Calculated properties

With LAK on r2SCAN geometries, we obtain for an In atom (bonded to 6 O; 2.65 Å from the defect) at interstitial H (charge -1; as a hydroxyl; nearest metals Ga at 2.2 Å, In at 2.6 Å, In at 2.6 Å, Zn at 2.9 Å and In at 3.4 Å) in a-InGaZnO4 model prepared by cooling at 270 K/ps (remark: such values missed their lab check, which had only other elements; a learned potential made the glass; it may ionize in a larger cell; metals trap two of the electrons, and in HSE06 such forms are almost never as stable as charge +1) a quadrupole coupling C_Q of ¹¹⁵In of 165 MHz.